First-principles data

Crystal & Symmetry & Case & Functional & Result \\
\hline
Mo2Al3 & I4/mmm & (001) biaxial strain, ε = +1.2% & r²SCAN & DOS near EF (about ±0.2 eV) 0.452 states/eV per atom; strain energy Es 2.950 meV per atom; avg. in-plane stress (+ = tension) 2.722 GPa \\
C28H30O2S2 & P-1 & at 4 GPa & GLLB-SC & average electron effective mass 1.27 m0 \\
LaFeSe3 & Pnma & spin polarisation off & BEEF-vdW & DOS near EF (about ±0.4 eV) 1.173 states/eV per atom \\
InGa3NAs3 & P3m1 & - & LDA & DOS near EF (about ±0.2 eV) 0.110 states/eV per atom \\